Calculated properties

According to r²SCAN, MgZnS2 in I-42d has an electron DOS mass of 0.25 m_0, a hole density-of-states effective mass of 3.05 m_0, a minimum interband spacing to the next-higher band over near-edge electron states of 0.51 eV, a minimum directional electron effective mass of 0.25 m_0, a largest principal value of the conduction-band effective mass tensor of 0.25 m_0 and a magnitude of the exchange splitting of the conduction band edge of 0.00 eV.
According to r²SCAN, orthorhombic BaTi4N4 in Cmmm has an average volume per atom of 16 A^3/atom.
At the r²SCAN level, cubic Hf4Ru7As6 in Im-3m shows a total magnetic moment per atom of 0.0 Bohr magnetons per atom.
At the r²SCAN level, a (105)-oriented tetragonal Ta3Re4Al surface in I4/mmm shows a workfunction of 4.0 eV.
According to r2SCAN+U, Sr16BeCr7W8O48 in I4/m has a total magnetic moment per atom of 0.1 Bohr magnetons per atom.
At the r²SCAN level, trigonal Na2HfTeO6 in P-31c shows a modulus of elasticity in shear of 36.8 GPa and an E-modulus of 96 GPa.
According to HSE, orthorhombic GaAlN2 in Pmc21 has a formation energy per atom of -1.0 eV per atom.
According to r2SCAN+U, CoMn2AuO6 in C2/m has a calculated density of 6.04 g/cm3 and a decomposition energy ΔE_d (compound minus competing phases) of 80 meV atom⁻¹.